According to rev-vdW-DF2, the reaction MoF6(g) + 3/2 N2H4(g) → Mo(s) + 3/2 N2(g) + 6 HF(g) (remark: this method missed its lab check, putting depositions too far uphill) has an electronic energy of reaction of 1.12 eV, a free energy of reaction, ΔG_r, at 200 °C and a partial pressure of 1 bar for each gas of -2.59 eV, a free energy of reaction, ΔG_r, at 300 °C and a partial pressure of 1 bar for each gas of -3.28 eV and a free energy of reaction, ΔG_r, at 400 °C and a partial pressure of 1 bar for each gas of -3.99 eV.
At the optB88-vdW//rev-vdW-DF2 level, the reaction Co(tmeda)Cl2(g) + 3 SiH2Cl2(g) → CoSi2(s) + tmeda(g) + SiCl2(g) + 6 HCl(g) (tmeda: tetramethylethylenediamine) (remark: this method missed its lab check, putting depositions too far uphill) shows an electronic energy of reaction of 4.10 eV, a free energy of reaction, ΔG_r, at 200 °C and a partial pressure of 1 bar for each gas of 1.44 eV, a free energy of reaction, ΔG_r, at 300 °C and a partial pressure of 1 bar for each gas of 0.94 eV and a free energy of reaction, ΔG_r, at 400 °C and a partial pressure of 1 bar for each gas of 0.44 eV.
According to optB88-vdW//rev-vdW-DF2, the reaction Ru(CH2CHCHCH2)(PhEt)(g) + H2(g) → Ru(s) + PhEt(g) + 2 C2H4(g) (PhEt: ethylbenzene) (remark: this method missed its lab check, putting depositions too far uphill) has an electronic energy of reaction of -0.98 eV, a free energy of reaction, ΔG_r, at 200 °C and a partial pressure of 1 bar for each gas of -1.93 eV, a free energy of reaction, ΔG_r, at 300 °C and a partial pressure of 1 bar for each gas of -2.15 eV and a free energy of reaction, ΔG_r, at 400 °C and a partial pressure of 1 bar for each gas of -2.36 eV.
At the rev-vdW-DF2 level, the reaction Nb(N(CH3)2)5(g) + 2/3 Si3H8(g) → NbSi2(s) + 5 CH3NCH2(g) + 31/6 H2(g) (remark: this method missed its lab check, putting depositions too far uphill) shows an electronic energy of reaction of 4.42 eV, a free energy of reaction, ΔG_r, at 200 °C and a partial pressure of 1 bar for each gas of -2.13 eV, a free energy of reaction, ΔG_r, at 300 °C and a partial pressure of 1 bar for each gas of -3.29 eV and a free energy of reaction, ΔG_r, at 400 °C and a partial pressure of 1 bar for each gas of -4.46 eV.